With r²SCAN, we obtain for As on N's site in wurtzite GaN [P63mc] (charge +1, 1 unpaired electron) (remark: rough, as its electronic state depends on the k-points) a minimum arsenic–gallium separation r_min of 2.27 angstrom, an As–Ga distance to the 2nd nearest Ga atom of 2.28 angstrom, an As–Ga distance (3rd nearest Ga atom) of 2.28 angstrom and a distance between As and its 4th closest Ga neighbour of 2.32 angstrom.

With r²SCAN, we obtain for an As-on-O substitution (As_O) in monoclinic Ga2O3 (-1 charged defect at the triply coordinated O position with two Ga neighbors on tetrahedral sites, As shifts off-site during optimization) a minimum arsenic–gallium separation within the combined coordination environment of As and its starting site of 2.24 angstrom, a longitudinal spring constant between arsenic and its nearest gallium atom among the neighbors of its relaxed and initial positions of 14.3 eV/Å², a d(As–Ga) for the 2nd–3rd closest Ga neighboring As or its starting site of 2.25 angstrom and a k_stretch(As–Ga) for the 2nd–3rd nearest Ga neighbouring As or its starting site of 13.3 eV/Å².